[r2SCAN+rVV10] film of cubic TiC(100) on cubic Pt(111), lattice match 4: separation work = 3.49 J m-2, smallest cross-interface atomic separation = 2.06 Å, contact potential difference (CPD) = -1.17 eV
[r2SCAN+rVV10 with HSE06 band edges] monoclinic GdTaO₄(001)/cubic SiGe(110) heterojunction (remark: 4f levels left out): VBO (GdTaO₄ − SiGe) = -4.16 eV, CBO (GdTaO₄ − SiGe) = 0.431 eV
[r2SCAN+rVV10] film of orthorhombic Co₂Si(100) on rhombohedral BaNiF₆(101̄0): smallest cross-interface atomic separation = 1.73 Å, interface dipole barrier = -2.77 eV
[r2SCAN+rVV10 with HSE06 band edges] cubic Ag(100) contact on tetragonal Cu₂ZnGeTe₄(100), lattice match 3 (remark: this method failed a lab check: a barrier's change between two metals on one substrate): ΦBn = 0.236 eV, ΦBp = 0.153 eV
[HSE06 with spin–orbit coupling] interface of Zn₀.₈₇₅Cd₀.₁₂₅Se with ZnSe on a (001) GaAs substrate: CBO (ZnSe − Zn₀.₈₇₅Cd₀.₁₂₅Se) = 0.138 eV, VBO (Zn₀.₈₇₅Cd₀.₁₂₅Se − ZnSe) = 0.0410 eV, calculated energy gap of Zn₀.₈₇₅Cd₀.₁₂₅Se = 2.14 eV, calculated energy gap of ZnSe = 2.32 eV
[r2SCAN+rVV10 with HSE06 band edges] hexagonal Nb₃Te₄(101̄0) contact on tetragonal AgInS₂(101) (remark: this method failed a lab check: a barrier's change between two metals on one substrate): ΦBn = 0.570 eV, ΦBp = 0.883 eV
[r2SCAN+rVV10] film of cubic PrMg(110) on orthorhombic KNbO₃(010) (remark: this method failed a lab check: work of separation): separation work = 2.33 J m-2
[r2SCAN+rVV10] film of cubic Pd(100) on cubic SrS(100) (remark: this method failed a lab check: work of separation): separation work = 1.53 J m-2
[r2SCAN+rVV10] Cmcm TiSi2(021) on R3c Ag3AsSe3(11-20): smallest cross-interface atomic separation = 2.27 Å, interface dipole barrier = 0.135 eV
[r2SCAN+rVV10 with HSE06 band edges] Ta(110)/SrHfO₃(001): ΦBn = 1.46 eV
[r2SCAN+rVV10] film of tetragonal NbPd₃(001) on cubic Cu(100), lattice match 2: separation work = 3.52 J m-2, smallest cross-interface atomic separation = 2.45 Å, contact potential difference (CPD) = 0.213 eV
[r2SCAN meta-GGA] HgCa₃(101) (Pnma): surface energy = 0.59 J m-2
[HSE06 with r2SCAN's spin-orbit shift] SnO on WSTe: calculated energy gap of WSTe = 1.65 eV, calculated energy gap of SnO = 3.96 eV
[r2SCAN+rVV10] film of cubic Na(110) on TiO₂(110) (P4₂/mnm): smallest cross-interface atomic separation = 2.31 Å, interface dipole barrier = -2.17 eV
[r2SCAN meta-GGA] AlSb(110) with an Os overlayer: interface energy per unit area = 1.38 J m-2
[r2SCAN+rVV10] film of monoclinic ZrMo₂O₈(001) on cubic Si(100): separation work = 1.45 J m-2, smallest cross-interface atomic separation = 1.67 Å, interface dipole barrier = 0.213 eV